Calculated properties

V₂ScCs₃O₈ (space group No. 164) was studied in DFT (r2SCAN), where its effective mass of conduction electrons within the a–b plane equals 1.1 m_0 and its electron effective mass me* along the c direction equals 3.6 m_0. Within DFT (r2SCAN), GeNbP₃O₁₂ (space group No. 161) is found to have an effective mass of conduction electrons within the a–b plane of 3.2 m_0 and an electron effective mass me* along the c direction of 2.8 m_0. Within DFT (r2SCAN), K5CmMo4O16 (space group P2/m) is found to have a conduction-band effective mass along b of 1.6 m_0, an effective electron mass at 3° to the a direction of 6.6 m_0 and a me* at 3° from the ab-plane normal of 41 m_0. Within DFT (r2SCAN), kalsilite AlKSiO₄ (space group No. 159) is found to have an effective mass of conduction electrons within the a–b plane of 0.50 m_0 and an electron effective mass me* along the c direction of 0.51 m_0. V₂O₃ (space group No. 1) was studied in r²SCAN+U, where its electron effective mass along a direction 16° from [001] equals 14 m_0, its effective mass of electrons at an angle of 24° to [110] equals 23 m_0 and its electron effective mass m* along a direction tilted 21° from the reciprocal axis a* equals 32 m_0. InMnKCl₄ (space group No. 11) was studied in r²SCAN+U+rVV10, where its effective mass of electrons at an angle of 6° to [101] equals 0.90 m_0, its effective mass of electrons at an angle of 18° to [101̄] equals 1.6 m_0 and its conduction-band effective mass along b equals 2.5 m_0. Within DFT (r2SCAN), TmSm₃Na₄S₈ (space group No. 166) is found to have an effective mass of conduction electrons within the a–b plane of 0.58 m_0 and an electron effective mass me* along the c direction of 0.86 m_0. C₁₃H₁₁ClO₃S (space group No. 2) was studied in r²SCAN+rVV10, where its effective mass of electrons at an angle of 15° to [111̄] equals 5.7 m_0, its effective mass of electrons at an angle of 22° to [111] equals 15 m_0 and its effective mass of electrons at an angle of 14° to [11̄0] equals 20 m_0.